Computed values

With a collision-limit estimate on PBE0-D3(BJ), we obtain for the gas-phase reaction NiCl2(cod) → NiCl2 + cod (cod: 1,5-cyclooctadiene) (remark: not checked against measurements; a ground state's spin is unsure) an upper bound on log10(k∞/s⁻¹) at 200 °C of 5.3, an upper bound on log10(k∞/s⁻¹) at 300 °C of 7.6 and an upper bound on log10(k∞/s⁻¹) at 400 °C of 9.1.
Calculations on the gas-phase reaction As(tBu)Cl2 → AsCl2 + tBu with a collision-limit estimate on PBE0-D3(BJ) (remark: not checked against measurements) yield an upper bound on log10(k∞/s⁻¹) at 200 °C of -4.9, an upper bound on log10(k∞/s⁻¹) at 300 °C of -0.6 and an upper bound on log10(k∞/s⁻¹) at 400 °C of 2.5.
With a collision-limit estimate on CCSD(T)//PBE0-D3(BJ), we obtain for the gas-phase reaction SiH2(NMe2)2 → SiH2(NMe2) + NMe2 (remark: not checked against measurements) an upper bound on log10(k∞/s⁻¹) at 200 °C of -22.9, an upper bound on log10(k∞/s⁻¹) at 300 °C of -15.4 and an upper bound on log10(k∞/s⁻¹) at 400 °C of -10.1.